HSE06 on r2SCAN geometries predicts that an In atom (neighbours O at 2.15, 2.16, 2.19 and 2.44 Å; nearest metal Zn at 3.03 Å; 1.8 Å from the defect) with the most spin in its sphere at an O vacancy with one H 3.0 Å away (charge 0; as H on metal; the missing O was bonded to 2 In and 2 Zn; the metals nearest to the vacant site are In at 1.8 Å, Zn at 2.1 Å, Zn at 2.1 Å, Zn at 2.5 Å and Zn at 3.4 Å) in amorphous In-Ga-Zn oxide (In:Ga:Zn = 2:1:3) (remark: not checked against measurements; a learned potential made the glass; the structure isn't a minimum in HSE06; this method's Ga and In couplings were 30 to 70% too small in two measured radicals; the isotropic part lacks core polarization; this form is never the stable one in HSE06) has an isotropic part of the ¹¹⁵In hyperfine tensor of 3265 MHz, a principal hyperfine parameter A$_{ii}$ of ¹¹⁵In (smallest in magnitude) of 3188 MHz, an A$_{mid}$(¹¹⁵In) (hyperfine principal value of intermediate magnitude) of 3192 MHz and a principal ¹¹⁵In hyperfine coupling constant of greatest magnitude of 3415 MHz.
LAK on r2SCAN geometries predicts that an In atom (neighbours O at 2.08, 2.11, 2.11 and 2.24 Å; nearest metal Ga at 2.66 Å; 3.11 Å from the defect) at an O vacancy holding one H (charge 0; as H on metal; the missing O was bonded to 3 In; nearest metals In at 1.9 Å, In at 2.3 Å, In at 2.8 Å, In at 3.1 Å and Ga at 3.1 Å) in amorphous In-Ga-Zn-O (In:Ga:Zn = 4:1:1) (remark: not checked against measurements; a learned potential made the glass; the structure isn't a minimum in HSE06; the isotropic part lacks core polarization; this form is never the stable one in HSE06) has an isotropic part of the ¹¹⁵In hyperfine tensor of 1992 MHz, a principal hyperfine parameter A$_{ii}$ of ¹¹⁵In (smallest in magnitude) of 1922 MHz, an A$_{mid}$(¹¹⁵In) (hyperfine principal value of intermediate magnitude) of 1924 MHz and a principal ¹¹⁵In hyperfine coupling constant of greatest magnitude of 2130 MHz.
HSE06 on r2SCAN geometries gives an In atom (neighbours O at 2.07, 2.07, 2.11, 2.12 and 2.42 Å; nearest metal Ga at 3.16 Å; 4.35 Å from the defect) at an O vacancy with one H 2.4 Å away (charge 0; as H on metal; the missing O was bonded to 2 In and 1 Ga; the metals nearest to the vacant site are Ga at 1.7 Å, In at 2.0 Å, In at 2.6 Å, In at 3.1 Å and Ga at 3.5 Å) in a-In-Ga-O (cation ratio In:Ga = 1:2) (remark: not checked against measurements; a learned potential made the glass; this method's Ga and In couplings were 30 to 70% too small in two measured radicals; the isotropic part lacks core polarization; this form is never the stable one in HSE06) an isotropic part of the ¹¹⁵In hyperfine tensor of 79.7 MHz, a principal hyperfine parameter A$_{ii}$ of ¹¹⁵In (smallest in magnitude) of 77.8 MHz, an A$_{mid}$(¹¹⁵In) (hyperfine principal value of intermediate magnitude) of 78.1 MHz and a principal ¹¹⁵In hyperfine coupling constant of greatest magnitude of 83.3 MHz.
HSE06 on r2SCAN geometries gives the metal with the most spin at an O vacancy holding one H (charge 0; with one electron trapped on metals) in amorphous In-Ga-Zn-O (In:Ga:Zn = 5:1:6) (remark: not checked against measurements; a learned potential made the glass; this method's Ga and In couplings were 30 to 70% too small in two measured radicals; the isotropic part lacks core polarization; such forms are almost never the stable ones; most sites may ionize in a larger cell; some sites aren't minima in HSE06; some sites have a separate and much higher structure than the next lower charge's) a ¹¹⁵In A$_{iso}$, averaged over the 9 sites where that atom is In of 4018 MHz, a minimum isotropic ¹¹⁵In hyperfine coupling constant among 9 sites where that atom is In of 1974 MHz, a ¹¹⁵In isotropic hyperfine parameter a$_{iso}$ (upper end of the range over 9 sites where that metal is In) of 7521 MHz, a site-to-site 1σ variation in the isotropic hyperfine coupling of ¹¹⁵In over the 9 sites where that is In of 1723 MHz, a ¹¹⁵In A$_{iso}$, averaged over the 3 sites where it is bonded to 3 O of 3791 MHz and a ¹¹⁵In A$_{iso}$, averaged over the 4 sites where it is bonded to 4 O of 2983 MHz.
LAK on r2SCAN geometries gives an In atom (neighbours O at 2.06, 2.11, 2.19, 2.26, 2.29 and 2.49 Å; nearest metal Ga at 2.86 Å; 5.68 Å from the defect) at an O vacancy holding one H (charge 0; as H on metal; the missing O was bonded to 2 In and 1 Zn; nearest metals Zn at 1.8 Å, In at 2.2 Å, In at 2.3 Å, Zn at 2.9 Å and Ga at 3.5 Å) in amorphous In-Ga-Zn-O (In:Ga:Zn = 2:1:2) (remark: not checked against measurements; a learned potential made the glass; it may ionize in a larger cell; the isotropic part lacks core polarization; this form is never the stable one in HSE06) an isotropic part of the ¹¹⁵In hyperfine tensor of 175 MHz, a principal hyperfine parameter A$_{ii}$ of ¹¹⁵In (smallest in magnitude) of 168 MHz, an A$_{mid}$(¹¹⁵In) (hyperfine principal value of intermediate magnitude) of 169 MHz and a principal ¹¹⁵In hyperfine coupling constant of greatest magnitude of 186 MHz.
r²SCAN gives an In atom (neighbours O at 2.07, 2.09, 2.16, 2.20 and 2.38 Å; nearest metal Ga at 3.03 Å; 4.32 Å from the defect) at an O vacancy holding one H (charge 0; as H on metal; the missing O was bonded to 1 In and 2 Ga; nearest metals Ga at 1.7 Å, Ga at 2.1 Å, In at 3.0 Å, Ga at 3.2 Å and Ga at 3.3 Å) in amorphous In-Ga-Zn-O (In:Ga:Zn = 1:4:1) (remark: not checked against measurements; a learned potential made the glass; it may ionize in a larger cell; this method's Ga and In couplings were 30 to 70% too small in two measured radicals; the isotropic part lacks core polarization; this form is never the stable one in HSE06) an isotropic part of the ¹¹⁵In hyperfine tensor of 125 MHz, a principal hyperfine parameter A$_{ii}$ of ¹¹⁵In (smallest in magnitude) of 122 MHz, an A$_{mid}$(¹¹⁵In) (hyperfine principal value of intermediate magnitude) of 124 MHz and a principal ¹¹⁵In hyperfine coupling constant of greatest magnitude of 127 MHz.
r²SCAN gives an In atom (neighbours O at 2.09, 2.09, 2.15, 2.20 and 2.24 Å; nearest metal In at 3.26 Å; 4.94 Å from the defect) at an O vacancy holding one H (charge 0; as H on metal; the missing O was bonded to 1 In and 2 Ga; nearest metals Ga at 1.8 Å, Ga at 2.0 Å, In at 2.4 Å, Zn at 3.3 Å and In at 3.6 Å) in amorphous In-Ga-Zn-O (In:Ga:Zn = 1:3:2) (remark: not checked against measurements; a learned potential made the glass; this method's Ga and In couplings were 30 to 70% too small in two measured radicals; the isotropic part lacks core polarization; this form is never the stable one in HSE06) an isotropic part of the ¹¹⁵In hyperfine tensor of 134 MHz, a principal hyperfine parameter A$_{ii}$ of ¹¹⁵In (smallest in magnitude) of 132 MHz, an A$_{mid}$(¹¹⁵In) (hyperfine principal value of intermediate magnitude) of 133 MHz and a principal ¹¹⁵In hyperfine coupling constant of greatest magnitude of 138 MHz.
LAK on r2SCAN geometries predicts that an In atom (neighbours O at 2.18, 2.18, 2.19, 2.19, 2.21 and 2.27 Å; nearest metal Zn at 3.11 Å; 6.16 Å from the defect) at an O vacancy holding one H (charge 0; as H on metal; the missing O was bonded to 1 In and 3 Zn; nearest metals Zn at 1.9 Å, Zn at 2.2 Å, Zn at 2.2 Å, In at 2.7 Å and Zn at 3.1 Å) in a-In-Zn-O (cation ratio In:Zn = 1:5) (remark: not checked against measurements; a learned potential made the glass; it may ionize in a larger cell; the isotropic part lacks core polarization; this form is never the stable one in HSE06) has an isotropic part of the ¹¹⁵In hyperfine tensor of 56.8 MHz, a principal hyperfine parameter A$_{ii}$ of ¹¹⁵In (smallest in magnitude) of 55.2 MHz, an A$_{mid}$(¹¹⁵In) (hyperfine principal value of intermediate magnitude) of 55.4 MHz and a principal ¹¹⁵In hyperfine coupling constant of greatest magnitude of 59.6 MHz.
LAK on r2SCAN geometries gives an In atom (neighbours O at 2.07, 2.12, 2.15, 2.16 and 2.44 Å; H at 2.07 Å; nearest metal Zn at 3.00 Å; 2.07 Å from the defect) at an O vacancy with one H 2.3 Å away (charge 0; as H on metal; the missing O was bonded to 2 In and 1 Ga; the metals nearest to the vacant site are Ga at 1.7 Å, In at 1.8 Å, In at 2.5 Å, Ga at 2.9 Å and Zn at 3.1 Å) in amorphous In-Ga-Zn-O (In:Ga:Zn = 2:3:1) (remark: not checked against measurements; a learned potential made the glass; the isotropic part lacks core polarization; this form is never the stable one in HSE06) an isotropic part of the ¹¹⁵In hyperfine tensor of 281 MHz, a principal hyperfine parameter A$_{ii}$ of ¹¹⁵In (smallest in magnitude) of 255 MHz, an A$_{mid}$(¹¹⁵In) (hyperfine principal value of intermediate magnitude) of 257 MHz and a principal ¹¹⁵In hyperfine coupling constant of greatest magnitude of 329 MHz.
r²SCAN predicts that an In atom (neighbours O at 2.10, 2.14, 2.20, 2.23, 2.26 and 2.39 Å; nearest metal Zn at 2.89 Å; 5.44 Å from the defect) at an O vacancy holding one H (charge 0; as H on metal; the missing O was bonded to 1 In and 2 Zn; nearest metals Zn at 1.8 Å, Zn at 1.9 Å, In at 2.7 Å, Zn at 3.2 Å and Zn at 3.7 Å) in a-In-Zn-O (cation ratio In:Zn = 1:1) (remark: not checked against measurements; a learned potential made the glass; this method's Ga and In couplings were 30 to 70% too small in two measured radicals; the isotropic part lacks core polarization; this form is never the stable one in HSE06) has an isotropic part of the ¹¹⁵In hyperfine tensor of 39.4 MHz, a principal hyperfine parameter A$_{ii}$ of ¹¹⁵In (smallest in magnitude) of 38.4 MHz, an A$_{mid}$(¹¹⁵In) (hyperfine principal value of intermediate magnitude) of 38.9 MHz and a principal ¹¹⁵In hyperfine coupling constant of greatest magnitude of 40.9 MHz.
r²SCAN predicts that an In atom (neighbours O at 2.13, 2.15, 2.15, 2.24, 2.29 and 2.50 Å; nearest metal Ga at 3.09 Å; 2.07 Å from the defect) at an O vacancy (charge +1; the missing O was bonded to 1 In, 1 Ga and 2 Zn; nearest metals Ga at 2.0 Å, In at 2.1 Å, Zn at 2.7 Å, Zn at 2.8 Å and In at 3.3 Å) in a-InGaZnO$_{4}$ at a low density of 4.75 g/cm³ (remark: not checked against measurements; a learned potential made the glass; this method's Ga and In couplings were 30 to 70% too small in two measured radicals; the isotropic part lacks core polarization; this form is never the stable one in HSE06) has an isotropic part of the ¹¹⁵In hyperfine tensor of 132 MHz, a principal hyperfine parameter A$_{ii}$ of ¹¹⁵In (smallest in magnitude) of 131 MHz, an A$_{mid}$(¹¹⁵In) (hyperfine principal value of intermediate magnitude) of 132 MHz and a principal ¹¹⁵In hyperfine coupling constant of greatest magnitude of 135 MHz.
LAK on r2SCAN geometries gives an In atom (neighbours O at 2.05, 2.13, 2.18, 2.25, 2.25 and 2.31 Å; nearest metal In at 2.94 Å; 6.07 Å from the defect) at an O vacancy holding one H (charge 0; as H on metal; the missing O was bonded to 2 In and 2 Ga; nearest metals In at 1.8 Å, Ga at 2.1 Å, In at 2.5 Å, Ga at 2.9 Å and In at 3.0 Å) in a-In-Ga-O (cation ratio In:Ga = 2:1) (remark: not checked against measurements; a learned potential made the glass; it may ionize in a larger cell; the isotropic part lacks core polarization; this form is never the stable one in HSE06) an isotropic part of the ¹¹⁵In hyperfine tensor of 76.2 MHz, a principal hyperfine parameter A$_{ii}$ of ¹¹⁵In (smallest in magnitude) of 74.9 MHz, an A$_{mid}$(¹¹⁵In) (hyperfine principal value of intermediate magnitude) of 75.2 MHz and a principal ¹¹⁵In hyperfine coupling constant of greatest magnitude of 78.5 MHz.
r²SCAN gives an In atom (neighbours O at 2.06, 2.09, 2.10, 2.15 and 2.28 Å; nearest metal Zn at 2.66 Å; 4.02 Å from the defect) at an O vacancy with one H 2.8 Å away (charge 0; as H on metal; the missing O was bonded to 2 In, 1 Ga and 1 Zn; the metals nearest to the vacant site are In at 1.2 Å, Zn at 1.9 Å, Ga at 2.5 Å, In at 3.2 Å and Zn at 3.4 Å) in amorphous In-Ga-Zn oxide (In:Ga:Zn = 1:3:6) (remark: not checked against measurements; a learned potential made the glass; it may ionize in a larger cell; this method's Ga and In couplings were 30 to 70% too small in two measured radicals; the isotropic part lacks core polarization; this form is never the stable one in HSE06) an isotropic part of the ¹¹⁵In hyperfine tensor of 154 MHz, a principal hyperfine parameter A$_{ii}$ of ¹¹⁵In (smallest in magnitude) of 152 MHz, an A$_{mid}$(¹¹⁵In) (hyperfine principal value of intermediate magnitude) of 152 MHz and a principal ¹¹⁵In hyperfine coupling constant of greatest magnitude of 159 MHz.
r²SCAN predicts that an In atom (neighbours O at 2.16, 2.20, 2.21, 2.21, 2.24 and 2.34 Å; nearest metal Ga at 3.05 Å; 6.21 Å from the defect) at an O vacancy holding one H (charge 0; as H on metal; the missing O was bonded to 1 In and 2 Ga; nearest metals In at 2.1 Å, Ga at 2.1 Å, Ga at 2.2 Å, Ga at 3.1 Å and In at 3.4 Å) in amorphous In-Ga oxide (In:Ga = 1:1) (remark: not checked against measurements; a learned potential made the glass; this method's Ga and In couplings were 30 to 70% too small in two measured radicals; the isotropic part lacks core polarization; this form is never the stable one in HSE06) has an isotropic part of the ¹¹⁵In hyperfine tensor of 127 MHz, a principal hyperfine parameter A$_{ii}$ of ¹¹⁵In (smallest in magnitude) of 124 MHz, an A$_{mid}$(¹¹⁵In) (hyperfine principal value of intermediate magnitude) of 125 MHz and a principal ¹¹⁵In hyperfine coupling constant of greatest magnitude of 131 MHz.
LAK on r2SCAN geometries predicts that an In atom (neighbours O at 2.08, 2.12, 2.12, 2.14, 2.21 and 2.54 Å; nearest metal Zn at 3.20 Å; 4.69 Å from the defect) at an O vacancy holding one H (charge 0; as H on metal; the missing O was bonded to 2 In and 1 Zn; nearest metals In at 2.1 Å, In at 2.2 Å, Zn at 2.8 Å, In at 3.5 Å and Zn at 3.7 Å) in a-In-Zn-O (cation ratio In:Zn = 2:1) (remark: not checked against measurements; a learned potential made the glass; it may ionize in a larger cell; the isotropic part lacks core polarization; this form is never the stable one in HSE06) has an isotropic part of the ¹¹⁵In hyperfine tensor of 62.4 MHz, a principal hyperfine parameter A$_{ii}$ of ¹¹⁵In (smallest in magnitude) of 60.4 MHz, an A$_{mid}$(¹¹⁵In) (hyperfine principal value of intermediate magnitude) of 60.8 MHz and a principal ¹¹⁵In hyperfine coupling constant of greatest magnitude of 66.1 MHz.
LAK on r2SCAN geometries gives an In atom (neighbours O at 2.17, 2.17, 2.17, 2.21, 2.22 and 2.35 Å; nearest metal Zn at 2.94 Å; 4.78 Å from the defect) at an O vacancy holding one H (charge 0; as H on metal; the missing O was bonded to 1 In, 1 Ga and 2 Zn; nearest metals Zn at 1.8 Å, Ga at 1.9 Å, Zn at 2.1 Å, In at 2.6 Å and Zn at 3.3 Å) in amorphous In-Ga-Zn-O (In:Ga:Zn = 4:2:3) (remark: not checked against measurements; a learned potential made the glass; it may ionize in a larger cell; the isotropic part lacks core polarization; this form is never the stable one in HSE06) an isotropic part of the ¹¹⁵In hyperfine tensor of 198 MHz, a principal hyperfine parameter A$_{ii}$ of ¹¹⁵In (smallest in magnitude) of 195 MHz, an A$_{mid}$(¹¹⁵In) (hyperfine principal value of intermediate magnitude) of 196 MHz and a principal ¹¹⁵In hyperfine coupling constant of greatest magnitude of 203 MHz.